First-principles data

At the PBE+D3(BJ) level, ordered W0.5Mo0.5SeS (space group P3m1, #156) shows a volume of 18.5 Å3/atom.
At the PBE level, ordered NaPbCl1.5I1.5 (space group P-4m2, #115) (under 1 GPa) shows a volume of 40.5 Å3/atom.
At the SevenNet-l3i5 (machine-learned potential) level, MgCdZn2O4 (space group P3m1) shows a volume of 13.5 Å3/atom.
At the MACE-MPA-0 (machine-learned potential) level, Ta2CS (space group Amm2) (+1.6% biaxial strain in the (001) plane) shows a volume of 14.5 Å3/atom.